First-principles data

PBE gives zinc-blende GeSi (#216) (-1.5% biaxial strain in the (001) plane) a wavenumber of the lowest-lying optical phonon at the Brillouin zone centre (negative if imaginary) of 407.0 1/cm.

PET-MAD-S 1.6+D3(BJ) (machine-learned potential) gives HgS3Se2Zn4 (#160) a wavenumber of the lowest-lying optical phonon at the Brillouin zone centre (negative if imaginary) of 24.16 1/cm.

LDA predicts that CdI2-type hafnium disulfide has a wavenumber of the lowest-lying optical phonon at the Brillouin zone centre (negative if imaginary) of 155.7 1/cm.

PET-OMAD-S (machine-learned potential) gives In6Te7 (P21/m) a wavenumber of the lowest-lying optical phonon at the Brillouin zone centre (negative if imaginary) of 18.82 1/cm.

PET-OMAD-S (machine-learned potential) predicts that potassium tungstate (K2WO4) (#12) (+1.6% biaxial strain in the (001) plane) has a wavenumber of the lowest-lying optical phonon at the Brillouin zone centre (negative if imaginary) of 26.02 1/cm.

Tersoff (force field) gives GeSi2 (#164) (+2% biaxial strain in the (0001) plane, other dimensions held) a wavenumber of the lowest-lying optical phonon at the Brillouin zone centre (negative if imaginary) of 109.7 1/cm.

PET-OMAD-S (machine-learned potential) predicts that Ga2AlSb2As (P3m1) has a wavenumber of the lowest-lying optical phonon at the Brillouin zone centre (negative if imaginary) of 29.99 1/cm.

MACE-MPA-0 (machine-learned potential) predicts that CaSrHf2O6 (Pmm2) has a wavenumber of the lowest-lying optical phonon at the Brillouin zone centre (negative if imaginary) of 65.69 1/cm.